Calculated properties

tetragonal Hf2VC3 (I4/mmm), (110) face, film 9.0 angstroms in thickness / LDA / D(E) averaged from about 0.2 eV below to about 0.2 eV above EF 0.305 states/eV per atom
orthorhombic Ta3N5, substitutional zirconium on the tantalum site (ZrTa) (site 2 of 2), site fraction 1/18 / PBEsol / calculated largest eigenvalue gap in the neighborhood of the Fermi level 1.223 eV / calculated electronic gap between occupied and empty levels 0.000 eV